Calculated properties

[HSE] rock-salt BaS [Fm-3m]: theoretical smallest direct gap = 3.308 eV; vs expt.: smallest direct gap 3.94 eV (NaCl structure, 2 K, at X)
[PET-OMat-S (machine-learned potential)] monoclinic ordered Sn₃PbS₀.₅Se₂.₅Te [#6] (remark: without LO-TO splitting): highest zone-center phonon frequency = 233 cm-1